{"compound": "4H-silicon carbide", "system": "B-B pair (BSi–BSi), 4H polytype, charge -1, spin 1/2, on the hexagonal site of Si and the hexagonal site of Si, about C1 symmetry, nucleus: C with 1 B at 1.66 Å and 3 Si at 1.89 to 1.92 Å, 3.17 Å from the atom with the most spin", "method": "r2SCAN on HSE06 geometries", "remark": "in a test radical the isotropic part was over 25% off the all-electron value", "isotropic ¹³C hyperfine coupling a [MHz]": 11.7, "axial ¹³C hyperfine coupling b (A∥ = a + 2b) [MHz]": 3.27}